According to DFT-PBEsol, the Σ3 (111)[1-10] symmetric tilt grain boundary in bcc Mo (pulled along its normal at 0 K with the lateral lattice held, 30-site bicrystal 4.5 Å across at its narrowest with boundaries 14 Å apart) (remark: not checked against measurements) has a change in the ideal tensile strength from the perfect crystal's (that being pulled the same way in its smallest cell) of -13.9 %.